Simulation summary

When an In atom (bonded to 7 O at 2.13 to 2.62 Å) in amorphous InGaO_x (In/Ga = 3/1) (pristine structure from quench run 3) is calculated with HSE06 on r2SCAN geometries (remark: such values missed their lab check, which had only other elements; a learned potential made the glass), the quadrupole coupling constant C_Q of ¹¹⁵In is -137 MHz. When an In atom (bonded to 6 O; 3.93 Å from the defect) at interstitial H (charge -1; as H on metal; nearest metals Ga at 1.6 Å, Zn at 1.8 Å, Zn at 2.9 Å, Zn at 3.2 Å and Zn at 3.3 Å) in InGaZnO4 in the amorphous phase is calculated with HSE06 on r2SCAN geometries (remark: such values missed their lab check, which had only other elements; a learned potential made the glass; the structure isn't a minimum in HSE06; usually not the lowest form at this charge), the quadrupole coupling constant C_Q of ¹¹⁵In is 125 MHz.